HSE06 gives AgCdAlTe3 in C2221 a formation energy of -0.53 eV per atom.